Simulation summary

At the SCAN+rVV10 level, CaScB4 (P6/mmm) (remark: doubtful: it includes the strain energy of another functional's geometry) shows a formation energy of -0.55 eV/atom.